| formula | space group | system | functional | result |
|---|---|---|---|---|
| Ca2Zn3 | Immm | Al substituting for Zn (site 1 of 2), 4.76% Al | r2SCAN meta-GGA | N(E) within ~0.4 eV of E_F 0.506 states/eV per atom |
| HfTa3Pt4Si4 | Pm | - | DFT (PBEsol) | N(E) within ~0.4 eV of E_F 0.492 states/eV per atom; mixing energy relative to HfPtSi and TaPtSi in the Pnma structure 3.517 meV atom⁻¹ |
| PtSc | - | (110)-oriented slab, about 14 Å thick, with Ni for the outermost Pt | HSE06 hybrid DFT | N(E) within ~0.2 eV of E_F 0.501 states/eV per atom |
| AlNb4C2P | P-6m2 | - | r²SCAN+SOC | N(E) within ~0.2 eV of E_F 0.373 states/eV per atom |